DFT results

monoclinic FeH$_2$MnNi$_2$O$_{12}$Te$_2$ [P2$_1$] by r2SCAN+U => density ρ 5.72 g cm⁻³, decomposition energy ΔE$_d$ (compound minus competing phases) 37 meV per atom